DFT results

rev-vdW-DF2 predicts that the reaction Ir(C2H4)2(Cp)* → Ir(C2H4)(Cp)* + C2H4* on Ir(111) precovered with 1.9 (Cp) per nm² (periodic surface cell of 1.61 square nanometres) (remark: the layer has a lower arrangement that the search missed; the barrier may be too high, as the path starts above the reactants' lowest state) has a Ir-C distance in the transition state (breaking bond) of 2.34 Å, a magnitude of the transition state's imaginary frequency (rigid slab) of 80 cm-1, a net Bader charge on the adsorbate in the transition state of 0.35 e and a zero-point correction to the forward barrier of -0.10 eV.